Calculations on oxygen on a monolayer of Pd on Pt(111) at -4.8% strain with PET-MAD (a learned potential) yield an adsorption energy ΔE_O at θ = 1/4 ML of -2.12 eV, an adsorption energy of oxygen on increasing the coverage from 1/4 to 1/2 ML of -1.20 eV, a differential O adsorption energy from 1/2 to 1 ML of 0.427 eV and a vertical vibrational frequency of oxygen at a coverage of 1/4 monolayer of 502 cm-1.
Calculations on the S migration path Sn(on Si1+)-Se(on O)-Ge(on Si4+) (SiO$_{2}$/Si(111) interface, model C, across #20, Si-O-Si 135 deg) with r2SCAN (VASP, relaxed, test path: True) yield an energy after the jump minus energy before of 0.0627 eV and a hopping barrier of 0.984 eV.
With r2SCAN (VASP, relaxed), we obtain for indium replacing silicon at site 2 (surrounded by 1 Hf and 4 Si) in atomic plane 2 of sample 3 of an amorphous Hf$_{0.50}$Si$_{0.50}$ contact on silicon an impurity segregation energy from the bulk of -1.37 eV, an electron SBH shift of 0.273 eV and a ΔV on dopant incorporation of 7.94 Å³.
With HSE, we obtain for migration of fluorine via Si⁰–Si³⁺–O in model H of the thick SiO$_{2}$/Si(001) interface (entry 22: d(Si–Si) = 2.42 Å, ∠Si–O–Si = 142°) a formation energy E$_{f}$ relative to the atom in bulk crystalline Si of -1.73 eV, an energy after the jump minus energy before of -0.0639 eV and a hopping barrier of 2.63 eV.
Calculations on a Σ27(552) grain boundary in Mo with O in hole 3 and its roomy atom taken out and S for its tight atom with r²SCAN yield a per-defect segregation energy of -2.36 eV, an excess volume V$_{ex}$ of 1.01 angstrom and a specific resistance γ$_{R}$ of 1.263 fΩ m².
Calculations on a (10-15) grain boundary in ruthenium with carbon occupying interstice 2, carbon replacing the host atom at the spacious site and sulfur replacing that at the compressed site with PET-MAD (a learned potential) yield a per-defect segregation energy of -0.599 eV and an excess volume V$_{ex}$ of 0.955 angstrom.
Calculations on O/Hf(0001) (ε = -3%) with the mean of r2SCAN and BEEF-vdW yield an adsorption energy ΔE_O at θ = 1/4 ML of -6.12 eV, an adsorption energy of oxygen on increasing the coverage from 1/4 to 1/2 ML of -5.87 eV, a differential O adsorption energy from 1/2 to 1 ML of -5.11 eV, a vertical vibrational frequency of oxygen at a coverage of 1/4 monolayer of 455 cm-1 and an energy of interchanging the first and second layers of the O-covered surface of 0.00 eV atom⁻¹.
With HSE, we obtain for the Si⁰–Si²⁺–O diffusion pathway for lithium at the interface between (001) silicon and SiO$_{2}$ (model A, entry 10: Si–Si = 2.37 Å, Si–O–Si = 138°) subjected to +6.0% strain an energy after the jump minus energy before of -0.599 eV and a hopping barrier of 0.156 eV.
With PET-MAD (a learned potential, unrelaxed), we obtain for the tin interstitial at site 2 (2 Ti and 9 Si neighbours) in an amorphous Ti$_{0.50}$Si$_{0.50}$ contact layer on silicon (sample 8) an impurity segregation energy from the bulk of 3.23 eV.
Calculations on the Se_Ge defect with 3 Ti, 1 Ge and 1 Si neighbours in amorphous Ti$_{0.50}$(Si,Ge)0.50 at its contact with the Si$_{0.5}$Ge$_{0.5}$ substrate (site 5, wide sample 10) with r2SCAN (VASP, relaxed) yield an impurity segregation energy from the bulk of -2.80 eV, an electron SBH shift of -0.0355 eV and a ΔV on dopant incorporation of -0.159 Å³.
Calculations on B for Si in plane 3 (site 1, with 1 Ge and 3 Si as neighbours) at a contact of amorphous Ti0.33(Si,Ge)0.67 on Si0.5Ge0.5, sample 3 with r2SCAN (VASP, relaxed) yield an impurity segregation energy from the bulk of -0.109 eV, an electron SBH shift of 0.773 eV and a ΔV on dopant incorporation of -10.0 Å³.
With r2SCAN (our DFT code), we obtain for atomic oxygen on the Re(0001) surface an adsorption energy ΔE_O at θ = 1/4 ML of -3.86 eV, an adsorption energy of oxygen on increasing the coverage from 1/4 to 1/2 ML of -3.83 eV, an adsorbate-induced work function change at 1/4 ML of 0.15 eV and a vertical vibrational frequency of oxygen at a coverage of 1/4 monolayer of 541 cm-1.